When the SnCdTl2S4 (110) surface in I-42m, #121 is calculated with r2SCAN+rVV10, the surface energy is 0.30 J/m².